Simulation summary

Compound	System	Method	Remark	Energy of the final state relative to the neutral site alone and H2O in the gas [eV]
normal As-As bond close to the interface between Al₂O₃ and the As-terminated In₀.₅Ga₀.₅As(001) surface	1.2 Å into the In0.5Ga0.5As from interface 2, the lower As-terminated (001) face of In0.5Ga0.5As against Al2O3, total charge 0, reaction: As-As + H2O → As-OH + H-As	HISS	one path at one site in one model; an end point may not be fully relaxed; the end is hardly a minimum; not checked against measurements	0.62
a regular Si-O bond near the interface of SiO2 on Si0.75Ge0.25(001) strained to Si	0.6 Å into the Si0.75Ge0.25 from interface 1, total charge 0, reaction: Si-O + H2O → Si-OH + H-O	HISS	one path at one site in one model; the products have a lower arrangement; not checked against measurements	1.51